BaCa2P2 (space group P-3m1) by DFT (PBEsol) → lowest ω_opt(Γ) (< 0 if imaginary) 83.47 cm^-1, mean electronic dielectric constant ε∞ 7.052, n_avg (long-wavelength limit, mean over directions) 2.655